At the r2SCAN+rVV10 level, free-standing monolayer h-BN with a four-atom hole (one N and its three neighbours) whose 6 rim atoms each carry one H, plus one adsorbed Mn atom (where the atom settles on the sheet) shows a d_min(Mn–H) of 3.32 Å.
At the r2SCAN+rVV10 level, the reaction O-VCl3* + H2O + H2O → O-VCl2(OH)* + HCl + H2O (co-reactant's ligand exchange; following O-H* + VCl4 → O-VCl3* + HCl; the grafted V is bonded to one O and one OH of the surface) on hydroxylated α-cristobalite SiO2(101) with 4.9 single silanols per nm² (1.63 nm² supercell) shows a zero-point correction to E_a from the adsorbed state of -0.14 eV, a zero-point energy correction to the transition-state energy relative to the separated reactants of 0.07 eV, a zero-point correction to the co-adsorption energy of both molecules before reaction of 0.21 eV and a difference in zero-point energy between the separated products and the separated reactants (products minus reactants) of -0.05 eV.